DFT results

r2SCAN on HSE06 geometries gives a substitutional Mn impurity at the Si site in 3C-carborundum [No. 216] (3C polytype, charge +1, spin 1, about Td symmetry, nucleus: C with 4 Si at 1.88 to 1.89 Å, 3.62 Å from the atom with the most spin, mean of 12 alike) (remark: may be spin-contaminated; in a test radical the isotropic part was over 25% off the all-electron value) a ¹³C Fermi contact term a of 0.35 MHz and a dipolar ¹³C hyperfine coupling constant T (A∥ = a_iso + 2T) of 0.53 MHz.